Computed values

crystal  system  functional  remark  result
NH₂-functionalized (101) face of α-cristobalite SiO₂ (4.9 groups/nm²)  band of the bend of NH bonded to two Si (one mode per cell) at the reacting site after the step N-H* + SiMe3(NMe2) → N-SiMe3* + HNMe2, 1.6 nm² cell  r2SCAN+rVV10  not checked against measurements; one of several forms of this termination; the product may have lower forms  I_IR per cell (E ⊥ surface) 110 km/mol
otherwise hydrogen-passivated Si₀.₂₅Ge₀.₇₅(001)-2×1 surface  band of the antisymmetric deformation of GeH3 bonded to Si (4 modes per cell) at the reacting site after the step Ge2H6(g) → GeH3* + GeH3* (at the two atoms of one dimer (bare Si and bare Si)), 2.5 nm² cell  r2SCAN+rVV10  not checked against measurements; this method's intensities are noisy on Si and Ge, and weak ones by twofold or more; the product may have lower forms  I_IR per cell (E ⊥ surface) 2.3 km/mol
hydroxylated monoclinic HfO2(001), with 7.6 bridging OH per nm²  band of the bend of OH bonded to two Hf (the 3rd highest in wavenumber of 3 such; 2 modes per cell) at the reacting site after the step O-H* + SiMe3(NMe2) → O-SiMe3* + HNMe2, 1.1 nm² cell  rev-vdW-DF2  not checked against measurements; the product may have lower forms  I_IR per cell (E ⊥ surface) 7.5 km/mol
clean Si(111)-2×2 with adatoms  band of the antisymmetric deformation of CH3 bonded to Si (2 modes per cell) at the reacting site after the step SiH3CH3(g) → SiH2CH3* + H* (at an adatom and the nearest rest atom (bare Si and bare Si)), 1.5 nm² cell  DFT (PBEsol)  not checked against measurements; the product may have lower forms; rough, from few k-points  I_IR per cell (in-plane, x + y) 1.0 km/mol
β-Si3N4(0001) with 6.0 NH2 and 6.0 NH per nm²  band of the symmetric N-H stretch of hydrogen-bonded NH2 bonded to Hf and Si (one mode per cell) at the reacting site before the step N-HfCl3* + NH3 → N-HfCl2(NH2)* + HCl (earlier: HfCl4 binds at N-H and loses Cl as HCl), 1.5 nm² cell  DFT (PBEsol)  not checked against measurements  I_IR per cell (E ⊥ surface) 0.1 km/mol
hydroxylated α-Al2O3(0001), with 15.3 bridging OH per nm²  band of the O-H stretch of OH bonded to two Al (the lower in wavenumber of 2 such; 4 modes per cell) at the reacting site before the step O-H* + HfI4 → O-HfI3* + HI, 1.4 nm² cell  DFT (PBEsol)  not checked against measurements  I_IR per cell (E ⊥ surface) 28 km/mol
AlN(101̄0) surface with each top-layer Al capped by one NH₂ and each top-layer N by one H  band of the bend of NH bonded to three Al (the 3rd highest in wavenumber of 4 such; one mode per cell) at the reacting site after the step N-H* + SiMe3(NMe2) → N-SiMe3* + HNMe2, 0.9 nm² cell  DFT (PBEsol)  not checked against measurements; the product may have lower forms  I_IR per cell (E ⊥ surface) 8.0 km/mol
Ge(100)-(2×1), with one OH and one H on each dimer, and every OH on the same side of the row  band of the O-H stretch of OH bonded to Ge (the higher in wavenumber of 2 such; one mode per cell) at the reacting site after the step O-H* + HfCl4 → O-HfCl3* + HCl, 1.3 nm² cell  rev-vdW-DF2  not checked against measurements; the product may have lower forms  I_IR per cell (E ⊥ surface) 18 km/mol
hydroxylated m-ZrO₂(1̄11) with 4.5 bridging OH/nm²  band of the bend of OH bonded to two Zr (the highest in wavenumber of 4 such; one mode per cell) at the reacting site after the step O-H* + MoO2Cl2 → O-MoO2Cl* + HCl, 1.3 nm² cell  rev-vdW-DF2  not checked against measurements; the product may have lower forms  I_IR per cell (E ⊥ surface) 0.0 km/mol